DFT results

an O vacancy plus added NH near the interface between amorphous Al₂O₃ and the amorphous InGaZnO₄ beneath it (6.4 Å from interface 1 on the amorphous InGaZnO₄ side) was studied in HISS (remark: one site in one model; a metastable level in HSE06; the passivant doesn't stay bonded at the defect; the same calculation in HSE06 missed its lab check), where its defect level (+2/+1) above E_V of a-InGaZnO₄ equals 2.39 eV.

Within TASK, an O vacancy with 2 N replacing 2 neighboring O near the a-SiO₂/a-InGaZnO₄ interface (model 2) (2.3 Å from interface 1 on the amorphous InGaZnO₄ side) (remark: one site in one model; a metastable level in HSE06; the glass itself may hold the carrier; the defect moves or rebonds away from this site; includes a wider rearrangement of the stack; the same calculation in HSE06 missed its lab check) is found to have a defect level (+1/0) above E_V of a-InGaZnO₄ of 0.37 eV.